Zn$_{6}$Fe (Fm$\bar{3}$m, No. 225), (111) biaxial strain, ε = +2% by GGA-PBEsol (remark: doubtful) => largest spin moment on one atom 1.359 μB